* otherwise chlorine-covered silicon (001)-(2×1) surface with SB steps in the rebonded configuration, reaction Cl* + H* → HCl(g) (recombinative desorption) at two neighbouring rebonded atoms at a step's foot (Si-Cl and Ge-H), cell cross-section 4.73 nm² parallel to the surface: transition-state theory on HSE06-D3(BJ)//r²SCAN+rVV10 (remark: r2SCAN+rVV10 missed its lab check on barriers; the products lie above the transition state; the saddle may be that of another motion) lg(k/s⁻¹) at 400 °C -3.4, lg(k/s⁻¹) at 600 °C 0.6, lg(k/s⁻¹) at 800 °C 3.2, lg(k/s⁻¹) at 1000 °C 5.0